Computed values

Compound; Space group; System; Functional; V/N [Å³ per atom]
Cu2InGaTe4; I-4; -; PBE+D3(BJ); 28.3
GaIn2PAs2; Imm2; +0.5% equibiaxial strain in (100); MACE-MPA-0 (machine-learned potential); 26.8